Computed values

We ran r²SCAN on Ca3Al3Sn2VO14 in P321, No. 150 (remark: doubtful) and found that its direction-averaged hole mass m_h (harmonic mean) is 1.924 m₀.